## cubic HfWCr4 [F-43m], neutral V_W, 24-atom cell
LDA results
average DOS within approximately ±0.4 eV of the Fermi level: 0.929 states/eV per atom